PBEsol run on MnAgF6 (R-3) finished: lowest zone-center optical phonon frequency (negative if imaginary) = 65.04 cm^-1